Calculated properties

We ran DFT (PBEsol) on V2CO in R-3m (at 6 GPa) and found that its theoretical electronic band gap is 0.00 eV. When HfSn2S6 in P-3m1, trigonal is calculated with DFT (PBEsol), the theoretical electronic band gap is 1.05 eV. We ran r2SCAN meta-GGA on Al2Ga2N3As in Pm, monoclinic (+2% strain applied along the [100] axis) and found that its theoretical electronic band gap is 0.00 eV. We ran DFT (PBE) on Ni2FeO4 in Fd-3m, cubic (-0.75% equibiaxial strain in (001)) (remark: doubtful) and found that its theoretical electronic band gap is 0.00 eV.